Relaxed structures from a DFT study of Br on Se's site in Ge4Se3S (P-1)

They can include metastable forms and reference structures, such as a clean host or a free molecule. Learned potentials proposed many of the starting structures, and made any amorphous part.

A periodic cell (BrGe32S8Se23, charge +1), relaxed in r2SCAN+rVV10:
64
Lattice="-11.7588 0.0165 -0.0215 3.5389 -2.9523 -10.8487 -3.7098 -11.5476 0.0072" pbc="T T T"
Ge -5.851 -13.428 -9.552
Ge -6.968 -7.64 -9.554
Ge -11.715 -13.6 -9.53
Ge -1.121 -7.655 -9.541
Ge -4.513 -4.799 -9.453
Ge -9.148 -10.566 -9.427
Ge -3.44 -10.521 -9.419
Ge 1.357 -4.824 -9.431
Se -8.346 -13.808 -9.245
Se -2.449 -13.83 -9.211
Br 0 -10.974 -9.18
Se -5.96 -10.889 -9.239
Se -9.459 -8.066 -9.233
Se -3.619 -8.003 -9.239
Se -7.046 -5.105 -9.234
Se -1.169 -5.135 -9.224
S -8.854 -10.932 -7.064
S -9.95 -5.154 -7.078
S -4.087 -5.122 -7.072
S -3.082 -10.884 -7.003
Se -6.543 -7.972 -7.043
Se -0.683 -7.918 -6.997
Se -7.584 -2.199 -7.038
Se -1.718 -2.207 -7.049
Ge -8.764 -13.356 -6.739
Ge -2.925 -13.305 -6.695
Ge -6.468 -10.516 -6.726
Ge -9.909 -7.563 -6.713
Ge -4.033 -7.533 -6.735
Ge -1.7 -4.752 -6.725
Ge -7.565 -4.748 -6.729
Ge -0.905 -10.285 -6.062
Ge -4.452 -9.758 -4.184
Ge -7.92 -6.934 -4.168
Ge -2.038 -6.841 -4.19
Ge 0.452 -3.947 -4.156
Ge -3.129 -1.173 -4.153
Ge -10.218 -9.754 -4.127
Ge -5.445 -3.955 -4.146
Ge -8.964 -1.173 -4.147
Se -4.319 -12.286 -3.852
S -2.006 -9.33 -3.908
Se -11.278 -6.471 -3.872
Se -5.405 -6.505 -3.865
Se -10.17 -12.285 -3.831
S -7.853 -9.354 -3.813
S -8.917 -3.567 -3.826
S -3.059 -3.579 -3.807
Se -4.857 -9.366 -1.682
Se -10.76 -9.346 -1.664
Se -8.354 -6.454 -1.661
Se -2.467 -6.478 -1.674
Se -11.844 -3.564 -1.68
Se -9.422 -0.672 -1.672
Se -5.953 -3.601 -1.644
Se -3.529 -0.696 -1.645
Ge -13.255 -9.712 -1.481
Ge -7.373 -9.712 -1.428
Ge -10.851 -6.806 -1.371
Ge -4.968 -6.837 -1.379
Ge -8.476 -3.923 -1.436
Ge -2.601 -3.942 -1.433
Ge -0.176 -1.056 -1.359
Ge -6.021 -1.075 -1.317

A periodic cell (BrGe32S8Se23, charge +1), relaxed in r2SCAN+rVV10:
64
Lattice="-11.7588 0.0165 -0.0215 3.5389 -2.9523 -10.8487 -3.7098 -11.5476 0.0072" pbc="T T T"
Ge -11.802 -13.391 -9.54
Ge -5.91 -13.415 -9.534
Ge -3.474 -10.546 -9.455
Ge -1.096 -7.671 -9.521
Ge -6.969 -7.645 -9.533
Ge -9.314 -10.567 -9.412
Ge -4.518 -4.787 -9.4
Ge 1.366 -4.824 -9.413
Se -8.4 -13.798 -9.194
Se -2.512 -13.821 -9.222
Se -5.987 -10.893 -9.214
Se -0.093 -10.909 -9.19
Se -9.464 -8.038 -9.217
Se -3.598 -8.017 -9.219
Se -7.038 -5.117 -9.202
Se -1.154 -5.143 -9.211
S -3.027 -10.914 -7.071
S -9.959 -5.162 -7.064
S -8.874 -10.913 -7.042
Se -6.534 -7.972 -7.023
Se -0.67 -7.995 -7.001
S -4.07 -5.139 -7.037
Se -7.575 -2.247 -6.979
Se -1.734 -2.202 -7.022
Ge -2.952 -13.319 -6.753
Ge -8.739 -13.319 -6.689
Ge -6.487 -10.505 -6.716
Ge -0.653 -10.517 -6.727
Ge -9.905 -7.577 -6.71
Ge -4.017 -7.562 -6.706
Ge -7.57 -4.831 -6.708
Ge -1.684 -4.75 -6.713
Ge -8.749 -1.361 -4.724
Ge -11.297 -3.937 -4.172
Ge -3.111 -1.174 -4.165
Ge -10.253 -9.751 -4.138
Ge -4.404 -9.711 -4.12
Ge -7.922 -6.932 -4.132
Ge -2.044 -6.903 -4.147
Ge -5.412 -3.984 -4.143
S -8.894 -3.636 -3.866
Se -10.126 -12.287 -3.831
Se -4.297 -12.263 -3.839
S -7.877 -9.345 -3.774
S -2.007 -9.324 -3.801
Se -11.285 -6.469 -3.845
Se -5.393 -6.524 -3.832
S -3.026 -3.589 -3.805
Se -11.846 -3.527 -1.666
Br -9.494 -0.583 -1.668
Se -4.914 -9.356 -1.619
Se -10.825 -9.315 -1.644
Se -2.464 -6.471 -1.626
Se -8.342 -6.439 -1.629
Se -5.926 -3.625 -1.643
Se -3.538 -0.7 -1.635
Ge -13.345 -9.473 -1.459
Ge -8.453 -3.908 -1.457
Ge -7.428 -9.704 -1.401
Ge -2.602 -3.924 -1.425
Ge -0.334 -1.044 -1.35
Ge -10.848 -6.78 -1.335
Ge -4.976 -6.822 -1.319
Ge -6.031 -1.119 -1.298

A periodic cell (BrGe32S8Se23, charge -1), relaxed in r2SCAN+rVV10 with forces of up to 0.18 eV/Å left:
64
Lattice="-11.7588 0.0165 -0.0215 3.5389 -2.9523 -10.8487 -3.7098 -11.5476 0.0072" pbc="T T T"
Ge -0.322 -13.889 -10.59
Ge -5.918 -13.446 -9.5
Ge -9.409 -10.532 -9.456
Ge -1.067 -7.737 -9.481
Ge -6.984 -7.576 -9.525
Se -2.586 -13.923 -9.362
Ge -3.434 -10.596 -9.398
Ge -4.577 -4.762 -9.385
Se -0.12 -10.911 -9.287
Ge 1.273 -4.884 -9.33
Se -5.957 -10.918 -9.202
Se -9.459 -7.987 -9.182
Se -1.224 -5.186 -9.188
Se -8.423 -13.791 -9.145
Se -3.561 -8.078 -9.138
Se -7.093 -5.037 -9.139
S -8.903 -10.885 -7.065
S -2.976 -10.968 -7.039
Se -6.542 -7.968 -7.012
Se -0.659 -7.991 -6.97
S -9.987 -5.113 -7.002
S -4.093 -5.141 -7.011
Se -7.644 -2.193 -7.017
Se -1.692 -2.241 -7
Ge -2.845 -13.373 -6.838
Ge -0.566 -10.54 -6.846
Ge -8.838 -13.287 -6.654
Ge -6.522 -10.51 -6.744
Ge -9.898 -7.537 -6.675
Ge -1.691 -4.794 -6.694
Ge -4.036 -7.544 -6.642
Ge -7.579 -4.712 -6.626
Ge -8.739 -1.361 -4.791
Ge -6.865 -12.653 -4.27
Ge -4.341 -9.813 -4.11
Ge -10.275 -9.667 -4.104
Ge -2.016 -6.997 -4.058
Ge -7.845 -6.789 -4.076
Ge -11.258 -3.968 -4.058
Ge -5.379 -3.973 -4.057
Se -10.123 -12.25 -3.894
S -8.841 -3.648 -3.888
S -1.964 -9.447 -3.832
S -7.878 -9.213 -3.789
Se -11.218 -6.536 -3.838
Se -4.378 -12.317 -3.705
Se -5.324 -6.481 -3.678
S -3.008 -3.456 -3.723
Se -7.478 -12.009 -1.748
Br -9.449 -0.644 -1.696
Se -4.952 -9.375 -1.619
Se -10.793 -9.326 -1.62
Se -2.267 -6.655 -1.562
Se -8.322 -6.358 -1.59
Se -11.597 -3.72 -1.563
Se -5.934 -3.511 -1.612
Ge -13.322 -9.573 -1.477
Ge -8.468 -3.82 -1.488
Ge -7.556 -9.533 -1.438
Ge -2.415 -3.594 -1.367
Ge -6.238 -0.995 -1.375
Ge -10.843 -6.729 -1.313
Ge -1.121 -1.386 -1.297
Ge -4.683 -6.85 -1.037

A periodic cell (BrGe32S8Se23, charge +1), relaxed in r2SCAN+rVV10:
64
Lattice="-11.7588 0.0165 -0.0215 3.5389 -2.9523 -10.8487 -3.7098 -11.5476 0.0072" pbc="T T T"
Ge -0.267 -13.236 -10.076
Ge -5.893 -13.412 -9.577
Ge -6.959 -7.669 -9.566
Ge -9.333 -10.595 -9.46
Ge -1.075 -7.649 -9.52
Ge -4.492 -4.814 -9.45
Ge -3.448 -10.538 -9.426
Ge 1.368 -4.78 -9.421
Se -8.398 -13.82 -9.258
Se -7.024 -5.132 -9.258
Se -2.566 -13.793 -9.187
Se -5.968 -10.878 -9.24
Se -0.109 -10.869 -9.202
Se -9.452 -8.067 -9.233
Se -3.58 -8.005 -9.223
Se -1.144 -5.123 -9.182
S -8.828 -10.965 -7.074
S -9.903 -5.184 -7.071
S -4.068 -5.139 -7.061
Br -7.561 -2.286 -7.075
S -3.04 -10.865 -7.03
Se -6.53 -7.963 -7.039
Se -0.651 -7.994 -7.006
Se -1.784 -2.177 -7.036
Ge -8.604 -13.347 -6.756
Ge -7.523 -4.937 -6.768
Ge -6.456 -10.518 -6.748
Ge -0.647 -10.52 -6.685
Ge -9.883 -7.6 -6.731
Ge -4.01 -7.552 -6.722
Ge -1.696 -4.73 -6.697
Ge -2.974 -13.263 -6.648
Ge -10.24 -9.751 -4.138
Ge -4.344 -9.748 -4.139
Ge -7.915 -6.943 -4.11
Ge -2.041 -6.914 -4.131
Ge -11.298 -3.954 -4.149
Ge -5.441 -3.97 -4.123
Ge -8.992 -1.169 -4.121
Ge -3.13 -1.16 -4.118
Se -10.19 -12.287 -3.832
Se -4.309 -12.279 -3.841
S -7.859 -9.355 -3.769
S -1.98 -9.35 -3.803
Se -11.28 -6.489 -3.845
Se -5.398 -6.52 -3.798
S -8.917 -3.574 -3.794
S -3.052 -3.567 -3.781
Se -11.84 -3.579 -1.655
Se -10.781 -9.354 -1.644
Se -4.913 -9.328 -1.582
Se -8.354 -6.467 -1.628
Se -2.462 -6.451 -1.622
Se -5.956 -3.597 -1.633
Se -9.424 -0.678 -1.645
Se -3.543 -0.689 -1.629
Ge -13.282 -9.693 -1.459
Ge -7.455 -9.711 -1.389
Ge -8.476 -3.931 -1.413
Ge -2.601 -3.919 -1.4
Ge -10.859 -6.821 -1.333
Ge -4.96 -6.765 -1.287
Ge -6.044 -1.075 -1.331
Ge -0.155 -1.089 -1.348

A periodic cell (BrGe32S8Se23, charge -1), relaxed in r2SCAN+rVV10 with forces of up to 0.18 eV/Å left:
64
Lattice="-11.7588 0.0165 -0.0215 3.5389 -2.9523 -10.8487 -3.7098 -11.5476 0.0072" pbc="T T T"
Ge -11.802 -13.463 -9.668
Ge -1.056 -7.66 -9.583
Ge -6.948 -7.619 -9.553
Ge -5.908 -13.4 -9.538
Ge -9.34 -10.533 -9.453
Ge -3.454 -10.554 -9.437
Ge -4.527 -4.779 -9.43
Ge 1.35 -4.77 -9.369
Se -8.394 -13.794 -9.219
Se -2.527 -13.804 -9.206
Se -5.977 -10.882 -9.212
Se -0.104 -10.909 -9.247
Se -9.45 -7.998 -9.238
Se -3.56 -8.025 -9.202
Se -7.045 -5.095 -9.243
Se -1.158 -5.122 -9.229
S -8.895 -10.88 -7.083
S -3.004 -10.904 -7.057
S -4.061 -5.122 -7.056
Se -7.647 -2.201 -7.07
Se -6.53 -7.954 -7.024
Se -0.643 -7.996 -7.043
S -9.924 -5.123 -7.05
Se -1.76 -2.207 -7.022
Ge -0.603 -10.534 -6.756
Ge -8.851 -13.301 -6.722
Ge -2.948 -13.313 -6.702
Ge -6.513 -10.49 -6.727
Ge -9.887 -7.553 -6.73
Ge -4.017 -7.54 -6.699
Ge -1.675 -4.757 -6.718
Ge -7.527 -4.728 -6.728
Ge -6.817 -12.657 -4.354
Ge -8.932 -1.213 -4.284
Ge -4.426 -9.81 -4.119
Ge -10.354 -9.623 -4.098
Ge -2.006 -7.022 -4.147
Ge -7.92 -6.782 -4.102
Ge -11.269 -3.971 -4.081
Ge -5.38 -3.896 -4.094
Se -10.178 -12.23 -3.909
S -2.022 -9.455 -3.865
Se -11.208 -6.56 -3.907
S -8.845 -3.597 -3.866
S -7.963 -9.192 -3.813
Se -5.351 -6.438 -3.82
S -3.007 -3.456 -3.778
Se -4.39 -12.325 -3.733
Se -7.418 -12.002 -1.809
Br -9.439 -0.711 -1.761
Se -4.984 -9.352 -1.648
Se -10.892 -9.294 -1.643
Se -2.298 -6.747 -1.638
Se -8.326 -6.345 -1.618
Se -11.622 -3.788 -1.62
Se -5.91 -3.5 -1.632
Ge -7.523 -9.529 -1.462
Ge -13.46 -9.358 -1.487
Ge -8.463 -3.817 -1.465
Ge -10.869 -6.69 -1.369
Ge -2.414 -3.54 -1.424
Ge -6.166 -0.977 -1.402
Ge -4.811 -6.841 -1.337
Ge -1.121 -1.359 -1.207

A periodic cell (BrGe72S18Se53, charge +1), relaxed in r2SCAN+rVV10:
144
Lattice="7.2487 8.5952 -10.8559 7.1351 8.7137 10.8612 10.3895 -8.62 10.8881" pbc="T T T"
S 5.503 6.369 -7.055
Se 7.889 9.267 -6.967
Ge 7.886 6.666 -6.697
Ge 7.564 4.619 -4.112
Ge 10.054 7.58 -4.117
Se 9.078 10.814 -3.883
Se 10.092 5.03 -3.843
S 12.435 7.966 -3.791
Se 4.699 2.181 -1.62
Se 10.589 2.161 -1.62
Se 7.13 5.074 -1.618
Se 13.007 5.063 -1.613
Se 9.524 7.922 -1.632
Se 11.923 10.839 -1.616
Ge 6.996 7.619 -1.468
Ge 2.175 1.847 -1.433
Ge 8.07 1.838 -1.413
Ge 13.929 1.835 -1.414
Ge 12.861 7.605 -1.415
Ge 9.42 10.452 -1.353
Ge 11.755 13.386 -1.42
Ge 4.615 4.715 -1.34
Ge 10.497 4.697 -1.335
Ge 6.049 1.062 1.358
Ge 11.936 1.062 1.367
Ge 17.777 1.069 1.366
Ge 8.495 3.926 1.441
Ge 14.36 3.922 1.433
Ge 10.852 6.83 1.359
Ge 16.728 6.814 1.37
Ge 13.287 9.687 1.441
Ge 15.643 12.603 1.359
Se 9.431 0.687 1.649
Se 5.968 3.597 1.643
Se 8.34 6.471 1.63
Se 10.759 9.364 1.636
Se 13.133 12.23 1.637
Se 3.535 0.692 1.661
Se 15.299 0.671 1.653
Se 11.84 3.591 1.657
Se 17.728 3.577 1.666
Se 14.218 6.461 1.651
Se 16.648 9.346 1.66
Se 15.558 15.143 1.67
S 4.137 -2.215 3.82
S 10.023 -2.222 3.824
S 3.067 3.565 3.809
S 8.926 3.566 3.815
S 14.796 3.552 3.812
S 7.844 9.335 3.814
S 13.719 9.33 3.815
Se 6.468 0.723 3.863
Se 12.345 0.709 3.883
Se 5.382 6.506 3.855
Se 11.255 6.496 3.866
Se 17.138 6.471 3.884
Se 10.166 12.262 3.854
Se 16.051 12.253 3.865
Ge 6.526 -1.833 4.148
Ge 8.991 1.144 4.141
Ge 14.844 1.134 4.119
Ge 11.309 3.949 4.15
Ge 17.174 3.94 4.128
Ge 5.456 3.96 4.134
Ge 7.911 6.91 4.125
Ge 13.777 6.91 4.144
Ge 10.231 9.71 4.131
Ge 16.104 9.704 4.148
Ge 12.688 12.654 4.13
Ge 12.408 -1.857 4.153
Ge 3.205 1.158 4.162
Ge 18.581 12.666 4.152
Ge 17.112 1.561 6.156
Ge 6.193 -3.978 6.748
Ge 8.663 -1.017 6.741
Ge 14.551 -1.023 6.735
Ge 5.12 1.794 6.742
Ge 10.999 1.78 6.727
Ge 19.327 4.745 6.747
Ge 7.569 4.767 6.747
Ge 9.896 7.574 6.747
Ge 15.783 7.577 6.736
Ge 18.255 10.533 6.746
Ge 12.066 -3.988 6.765
Ge 13.43 4.775 6.757
Ge 12.369 10.541 6.75
Se 8.72 -3.569 7.021
Se 14.589 -3.567 7.044
S 16.957 -0.73 7.019
Se 7.648 2.215 7.029
Se 13.528 2.218 7.027
Se 12.426 7.988 7.025
Se 18.311 7.98 7.024
S 11.053 -0.642 7.068
S 9.955 5.147 7.073
S 15.827 5.149 7.075
S 21.703 5.136 7.099
S 14.759 10.906 7.083
S 20.641 10.907 7.077
Se 8.141 -0.668 9.236
Se 14 -0.648 9.233
Se 10.58 2.233 9.238
Br 16.354 2.297 9.223
Se 7.029 5.121 9.238
Se 12.906 5.118 9.242
Se 18.764 5.114 9.241
Se 9.466 8.015 9.241
Se 15.351 7.991 9.246
Se 9.209 -6.436 9.25
Se 11.633 -3.549 9.258
Se 21.23 8.004 9.259
Ge 11.468 -1.011 9.439
Ge 10.382 4.78 9.441
Ge 16.243 4.956 9.439
Ge 9.118 -3.9 9.525
Ge 8.06 1.859 9.53
Ge 13.75 1.852 9.528
Ge 6.95 7.655 9.507
Ge 12.827 7.652 9.527
Ge 18.723 7.659 9.53
Ge 15.366 -1.78 12.239
Ge 14.28 3.994 12.241
Ge 20.15 3.982 12.238
Ge 13.024 -4.7 12.323
Ge 11.921 1.083 12.324
Ge 17.803 1.078 12.34
Ge 22.6 6.824 12.32
Ge 10.839 6.862 12.315
Ge 16.715 6.859 12.325
Se 12.856 -2.159 12.518
Se 15.274 0.754 12.517
Se 11.767 3.626 12.515
Se 17.642 3.622 12.515
Se 14.19 6.531 12.521
Se 20.075 6.519 12.524
S 12.36 0.71 14.683
Se 14.684 3.655 14.738
Ge 12.43 -1.712 15.011
Ge 14.751 1.1 15.005
Ge 17.215 4.062 15.006
Ge 14.406 -1.037 17.622
Ge 16.881 1.923 17.622
Se 16.937 -0.631 17.897
S 19.27 2.301 17.951

A periodic cell (BrGe72S18Se53, charge -1), relaxed in r2SCAN+rVV10:
144
Lattice="7.2487 8.5952 -10.8559 7.1351 8.7137 10.8612 10.3895 -8.62 10.8881" pbc="T T T"
S 5.498 6.362 -7.077
Se 7.881 9.261 -6.979
Ge 7.886 6.659 -6.729
Ge 7.557 4.637 -4.112
Ge 10.075 7.573 -4.126
Se 4.24 4.997 -3.906
Se 10.099 5.022 -3.872
S 6.635 7.868 -3.899
Se 9.104 10.796 -3.914
S 12.452 7.969 -3.813
Se 13.05 5.057 -1.69
Se 4.677 2.192 -1.64
Se 10.602 2.167 -1.646
Se 7.122 5.095 -1.628
Se 9.552 7.924 -1.649
Se 11.911 10.85 -1.648
Ge 2.146 1.946 -1.471
Ge 6.996 7.635 -1.495
Ge 13.942 1.848 -1.428
Ge 8.074 1.865 -1.434
Ge 10.551 4.713 -1.379
Ge 4.571 4.793 -1.39
Ge 12.88 7.579 -1.442
Ge 9.404 10.45 -1.375
Ge 11.737 13.389 -1.449
Ge 10.844 6.838 1.33
Ge 16.737 6.762 1.338
Ge 15.641 12.583 1.33
Ge 6.101 1.008 1.365
Ge 17.787 1.046 1.373
Ge 11.921 1.06 1.368
Ge 8.485 3.939 1.42
Ge 14.362 3.901 1.43
Ge 13.257 9.68 1.415
Se 3.57 0.652 1.634
Se 9.428 0.725 1.622
Se 15.3 0.66 1.648
Se 5.975 3.59 1.622
Se 11.842 3.591 1.632
Se 14.222 6.434 1.631
Se 8.337 6.486 1.616
Se 16.608 9.285 1.639
Se 10.735 9.369 1.604
Se 13.123 12.221 1.611
Se 15.568 15.119 1.643
Se 17.725 3.558 1.665
S 4.197 -2.272 3.777
S 9.962 -2.193 3.796
S 3.08 3.549 3.785
S 14.799 3.527 3.823
S 8.935 3.59 3.799
Se 11.256 6.509 3.841
S 13.702 9.322 3.792
S 7.822 9.367 3.781
Se 16.114 12.221 3.816
Se 6.467 0.734 3.863
Se 12.337 0.705 3.887
Se 17.138 6.449 3.873
Ge 6.614 -1.874 3.994
Ge 12.345 -1.882 4.145
Ge 3.206 1.137 4.127
Ge 14.845 1.103 4.123
Ge 8.982 1.156 4.109
Ge 17.181 3.924 4.135
Ge 5.473 3.964 4.094
Ge 11.31 3.961 4.12
Ge 7.891 6.949 4.104
Ge 13.776 6.905 4.121
Ge 10.206 9.73 4.105
Ge 16.091 9.686 4.125
Ge 12.671 12.644 4.105
Ge 19.672 6.887 4.166
Ge 17.118 1.564 6.226
Ge 6.31 -4.024 6.604
Ge 10.986 1.821 6.564
Ge 5.082 1.786 6.696
Ge 13.454 4.717 6.745
Ge 19.346 4.732 6.724
Ge 7.523 4.802 6.697
Ge 15.757 7.561 6.737
Ge 9.876 7.665 6.725
Ge 18.273 10.524 6.73
Ge 12.071 -4.005 6.789
Ge 14.593 -1.051 6.822
Ge 8.735 -0.994 6.76
Ge 12.353 10.54 6.762
Se 8.806 -3.554 7.03
Se 7.589 2.236 6.979
S 9.907 5.237 7.006
Se 18.289 7.967 7.027
S 11.108 -0.543 7.119
S 15.822 5.129 7.073
S 21.717 5.133 7.067
Se 12.419 7.973 7.05
S 14.752 10.921 7.065
S 20.669 10.871 7.063
Se 13.442 2.199 7.161
Br 16.449 2.275 9.124
Se 10.369 2.447 9.076
Se 9.217 -6.456 9.229
Se 8.158 -0.636 9.231
Se 7.021 5.126 9.203
Se 18.823 5.106 9.225
Se 12.803 5.155 9.221
Se 15.349 8.021 9.237
Se 21.23 8.008 9.247
Se 9.454 8.06 9.214
Se 11.743 -3.643 9.257
Se 14.272 -0.84 9.314
Ge 16.314 4.797 9.434
Ge 10.194 4.943 9.374
Ge 9.261 -3.915 9.531
Ge 11.701 -0.734 9.496
Ge 7.917 1.89 9.483
Ge 18.725 7.646 9.534
Ge 6.963 7.671 9.493
Ge 12.934 1.574 9.586
Ge 12.842 7.729 9.577
Ge 13.915 3.617 11.114
Ge 15.351 -1.715 12.219
Ge 20.087 3.987 12.209
Ge 13.027 -4.709 12.301
Ge 17.729 1.132 12.302
Se 11.678 3.512 12.344
Ge 10.872 6.826 12.298
Ge 22.574 6.812 12.306
Ge 16.6 6.861 12.277
Ge 11.866 0.998 12.381
Se 14.137 6.565 12.418
Se 12.852 -2.165 12.527
Se 15.212 0.818 12.546
Se 17.583 3.656 12.511
Se 20.045 6.525 12.513
Se 15.765 -2.096 14.728
S 12.322 0.719 14.729
Se 14.619 3.681 14.688
Se 20.539 3.653 14.708
Ge 11.463 4.033 14.871
Ge 17.073 4.083 15.035
Ge 14.735 1.216 15.063
Ge 14.403 -1.028 17.596
Ge 16.89 1.923 17.588
Se 16.926 -0.631 17.879
S 19.28 2.263 17.894

A periodic cell (BrGe72S18Se53, charge -1), relaxed in r2SCAN+rVV10:
144
Lattice="7.2487 8.5952 -10.8559 7.1351 8.7137 10.8612 10.3895 -8.62 10.8881" pbc="T T T"
S 5.501 6.397 -7.083
Se 7.842 9.33 -6.976
Ge 7.875 6.756 -6.722
Ge 7.564 4.659 -4.098
Ge 10.058 7.605 -4.123
Se 4.249 5.037 -3.911
Se 10.11 5.049 -3.866
Se 9.068 10.834 -3.873
S 12.439 7.988 -3.808
Se 4.674 2.192 -1.655
Se 10.585 2.192 -1.654
Se 9.537 7.949 -1.655
Se 11.903 10.874 -1.664
Se 7.122 5.104 -1.618
Se 13.027 5.102 -1.616
Ge 2.102 1.997 -1.502
Ge 11.765 13.408 -1.453
Ge 8.056 1.865 -1.443
Ge 13.956 1.862 -1.43
Ge 10.515 4.736 -1.367
Ge 4.577 4.751 -1.404
Ge 6.966 7.641 -1.441
Ge 12.88 7.646 -1.433
Ge 9.417 10.474 -1.353
Ge 6.052 1.061 1.336
Ge 10.872 6.832 1.325
Ge 16.779 6.807 1.288
Ge 15.659 12.619 1.34
Ge 11.942 1.06 1.356
Ge 17.806 1.053 1.388
Ge 8.496 3.928 1.423
Ge 14.377 3.921 1.422
Ge 13.302 9.694 1.405
Se 3.544 0.696 1.626
Se 9.436 0.683 1.616
Se 5.975 3.595 1.645
Se 11.848 3.591 1.645
Se 8.361 6.469 1.621
Se 14.247 6.459 1.604
Se 10.772 9.373 1.62
Se 16.684 9.352 1.622
Se 13.153 12.236 1.614
Se 15.305 0.689 1.651
Se 17.724 3.586 1.668
Se 15.56 15.157 1.65
S 4.148 -2.214 3.786
S 10.023 -2.212 3.811
Se 6.468 0.713 3.83
S 3.057 3.572 3.781
S 8.931 3.569 3.788
S 14.799 3.572 3.806
Se 5.4 6.495 3.841
Se 11.28 6.507 3.825
Se 17.164 6.492 3.846
S 7.863 9.338 3.792
S 13.747 9.325 3.771
Se 10.178 12.279 3.816
Se 16.077 12.259 3.834
Se 12.336 0.719 3.863
Ge 6.532 -1.841 4.12
Ge 3.144 1.148 4.122
Ge 8.991 1.14 4.116
Ge 14.845 1.148 4.14
Ge 5.438 3.949 4.127
Ge 11.313 3.955 4.136
Ge 17.178 3.963 4.14
Ge 7.924 6.907 4.113
Ge 13.807 6.895 4.093
Ge 10.247 9.725 4.116
Ge 16.124 9.7 4.099
Ge 12.694 12.681 4.11
Ge 12.406 -1.845 4.155
Ge 17.017 1.697 6.519
Ge 10.945 1.867 6.626
Ge 5.078 1.81 6.695
Ge 7.54 4.806 6.676
Ge 19.329 4.773 6.732
Ge 15.766 7.581 6.735
Ge 9.866 7.654 6.728
Ge 12.356 10.572 6.741
Ge 18.265 10.566 6.73
Ge 12.083 -3.993 6.819
Ge 6.262 -3.935 6.758
Ge 8.715 -0.984 6.769
Ge 14.563 -1.007 6.841
Ge 13.408 4.717 6.779
Se 8.791 -3.538 7.043
S 16.993 -0.669 7.048
Se 7.582 2.244 6.965
S 9.915 5.226 6.978
Se 12.41 8.014 6.972
Se 18.299 8.004 7.012
S 11.07 -0.499 7.131
Se 13.415 2.182 7.108
S 15.808 5.141 7.074
S 21.703 5.153 7.069
S 14.751 10.945 7.059
S 20.648 10.939 7.075
Br 16.442 2.294 9.132
Se 10.378 2.463 9.117
Se 9.226 -6.474 9.2
Se 8.146 -0.6 9.227
Se 7.042 5.12 9.178
Se 18.786 5.149 9.219
Se 12.848 5.151 9.229
Se 15.324 8.027 9.227
Se 21.216 8.03 9.242
Se 9.471 8.053 9.212
Se 11.785 -3.727 9.284
Se 14.24 -0.822 9.321
Ge 16.259 4.874 9.418
Ge 10.277 4.979 9.353
Ge 9.313 -3.934 9.538
Ge 11.628 -0.533 9.489
Ge 7.937 1.953 9.463
Ge 6.993 7.667 9.485
Ge 12.786 7.685 9.469
Ge 18.712 7.688 9.508
Ge 13.166 1.548 9.62
Ge 15.379 -1.768 12.22
Ge 14.302 3.958 12.173
Ge 20.154 3.999 12.211
Ge 13.011 -4.679 12.292
Ge 17.819 1.077 12.319
Ge 10.841 6.877 12.283
Ge 16.716 6.856 12.309
Ge 22.593 6.859 12.3
Ge 11.958 1.095 12.352
Se 12.871 -2.143 12.517
Se 15.293 0.765 12.539
Se 11.795 3.616 12.489
Se 17.652 3.621 12.492
Se 14.197 6.52 12.5
Se 20.069 6.534 12.523
S 12.395 0.714 14.707
Se 14.705 3.654 14.714
Ge 12.444 -1.722 15.004
Ge 14.785 1.112 15.023
Ge 11.355 4.077 14.972
Ge 17.221 4.068 14.997
Ge 14.41 -1.015 17.607
Ge 16.898 1.913 17.564
Se 16.939 -0.641 17.869
S 19.283 2.257 17.855

A periodic cell (BrGe32S8Se23, charge +1), relaxed in HSE06:
64
Lattice="-11.7588 0.0165 -0.0215 3.5389 -2.9523 -10.8487 -3.7098 -11.5476 0.0072" pbc="T T T"
Ge -11.808 -13.379 -9.532
Ge -5.915 -13.404 -9.522
Ge -3.475 -10.541 -9.455
Ge -1.098 -7.659 -9.516
Ge -6.972 -7.631 -9.524
Ge -9.318 -10.559 -9.415
Ge -4.525 -4.78 -9.394
Ge 1.355 -4.819 -9.412
Se -8.402 -13.792 -9.178
Se -2.514 -13.817 -9.225
Se -5.989 -10.883 -9.214
Se -0.098 -10.897 -9.197
Se -9.463 -8.033 -9.216
Se -3.595 -8.013 -9.214
Se -7.047 -5.101 -9.197
Se -1.161 -5.132 -9.211
S -8.87 -10.908 -7.055
S -3.025 -10.915 -7.081
S -9.958 -5.162 -7.075
Se -6.546 -7.971 -7.022
Se -0.679 -7.992 -7.003
S -4.07 -5.142 -7.044
Se -7.583 -2.253 -6.983
Se -1.75 -2.204 -7.017
Ge -2.967 -13.313 -6.764
Ge -8.746 -13.305 -6.686
Ge -6.488 -10.504 -6.726
Ge -0.655 -10.512 -6.74
Ge -9.911 -7.569 -6.719
Ge -4.028 -7.555 -6.713
Ge -7.576 -4.839 -6.711
Ge -1.689 -4.752 -6.723
Ge -8.73 -1.374 -4.723
Ge -11.297 -3.944 -4.168
Ge -3.098 -1.179 -4.151
Ge -10.243 -9.75 -4.13
Ge -4.392 -9.717 -4.105
Ge -7.911 -6.937 -4.128
Ge -2.033 -6.912 -4.137
Ge -5.412 -3.985 -4.134
S -8.898 -3.648 -3.875
Se -10.092 -12.287 -3.846
Se -4.292 -12.265 -3.827
S -7.873 -9.34 -3.769
S -2.003 -9.322 -3.781
Se -11.274 -6.476 -3.842
Se -5.384 -6.523 -3.832
S -3.034 -3.588 -3.793
Se -11.848 -3.548 -1.668
Br -9.517 -0.582 -1.66
Se -4.909 -9.364 -1.617
Se -10.814 -9.322 -1.643
Se -2.466 -6.478 -1.627
Se -8.344 -6.446 -1.635
Se -5.929 -3.623 -1.646
Se -3.53 -0.698 -1.635
Ge -8.454 -3.917 -1.472
Ge -7.424 -9.708 -1.408
Ge -13.328 -9.478 -1.448
Ge -2.604 -3.934 -1.424
Ge -10.844 -6.79 -1.338
Ge -4.974 -6.83 -1.328
Ge -6.018 -1.114 -1.323
Ge -0.339 -1.07 -1.347
